DFT results

the reaction Ni(PF3)4(g) + SiHCl3(g) + H2(g) → NiSi(s) + 4 PF3(g) + 3 HCl(g) was studied in optB88-vdW//rev-vdW-DF2 (remark: this method missed its lab check, putting depositions too far uphill), where its Gibbs reaction energy at 200 °C, all gases at 1 bar each equals 0.13 eV, its Gibbs reaction energy at 300 °C, all gases at 1 bar each equals -0.48 eV and its Gibbs reaction energy at 400 °C, all gases at 1 bar each equals -1.09 eV.

Within r2SCAN+rVV10//rev-vdW-DF2, the reaction Mo(PF3)6(g) + 4 SiH3Cl(g) → MoSi2(s) + 6 PF3(g) + 2 SiCl2(g) + 6 H2(g) (remark: this method missed its lab check, putting depositions too far uphill) is found to have a Gibbs reaction energy at 200 °C, all gases at 1 bar each of -0.99 eV, a Gibbs reaction energy at 300 °C, all gases at 1 bar each of -2.26 eV and a Gibbs reaction energy at 400 °C, all gases at 1 bar each of -3.53 eV.